- monoclinic Ca6Mg5Al in C2/m, neutral Mg monovacancy (site 3 of 3), supercell of 24 atoms: HISS density of states within about 0.4 eV of the Fermi level 0.571 states/eV per atom